With HSE06, we obtain for a neutral F vacancy (V_F) in tetragonal Sr₂ScO₃F (P4/nmm) (relative to the pure elements, supercell of 28 atoms) (remark: doubtful: it includes the strain energy of another functional's geometry) an E_form of 6.37 eV.
Calculations on neutral Nb on the Fe site (Nb_Fe) in monoclinic Sr₂FeNbO₆ (P2₁/c) (relative to the pure elements, supercell of 40 atoms) with r2SCAN+rVV10 (remark: not the ground state) yield an E_form of -3.34 eV.